Au3O4 (space group P21/c) by r2SCAN meta-GGA => plasma frequency 1.90 eV, rms Fermi velocity 2.28 ×10⁵ m/s, resistivity times mean free path 33.7 ×10⁻¹⁶ Ω m², lowest plasma frequency 1.57 eV, highest plasma frequency 2.07 eV, resistivity times mean free path along best axis 29.3 ×10⁻¹⁶ Ω m²
Ni7 V3 (space group C2/m) by r2SCAN meta-GGA => magnetisation 0.32 T, spin polarisation at Fermi level 24 %